Task: estimate the DFT-PBEsol result for chalcopyrite CuGaSe2 (uniaxial strain ε = +0.5% along [001]).
Answer: lowest zone-center optical phonon frequency (negative if imaginary) 63.66 cm^-1

Q: What does PET-MAD-S 1.6 (machine-learned potential) give for InGaAlN3 in Imm2?
A: The lowest zone-center optical phonon frequency (negative if imaginary) is -135.3 cm^-1.

Task: estimate the DFT-r2SCAN result for cubic CaMgFeH6 in F-43m ((110) in-plane biaxial strain of +1.5%).
Answer: lowest zone-center optical phonon frequency (negative if imaginary) 139.2 cm^-1

Q: What does REBO (force field) give for a free-standing 2D crystal of MoS2 (uniaxial ΔL/L0 = +0.5% along the in-plane direction orthogonal to a shortest lattice vector)?
A: The lowest zone-center optical phonon frequency (negative if imaginary) is 282.3 cm^-1.

Task: estimate the DFT-PBE result for hexagonal KZnP in P63/mmc (+2% (0001) biaxial strain, out-of-plane dimension fixed).
Answer: lowest zone-center optical phonon frequency (negative if imaginary) 53.97 cm^-1

Q: What does PET-OMAD-S (machine-learned potential) give for tetragonal Ba2GaTaO6 in P4/mmm?
A: The lowest zone-center optical phonon frequency (negative if imaginary) is 89.64 cm^-1.

Task: estimate the DFT-PBE result for wurtzite CdTe in P63mc (+3% (0001) biaxial strain, out-of-plane dimension fixed).
Answer: lowest zone-center optical phonon frequency (negative if imaginary) 29.65 cm^-1

Task: estimate the DFT-PBEsol result for LaGe3 in Pm-3m.
Answer: lowest zone-center optical phonon frequency (negative if imaginary) -52.91 cm^-1